rev-vdW-DF2//r2SCAN+rVV10 predicts that the etch step (*Si)3SiF + ClF(g) → (*Si)2SiF2 + *SiCl (ClF breaking the Si-Si back bond) on F-terminated Si(111) with one F per top-layer Si atom (1.15 nm² cell) (remark: not checked against measurements) has an adsorption energy before reaction (negative if bound) of -0.12 eV.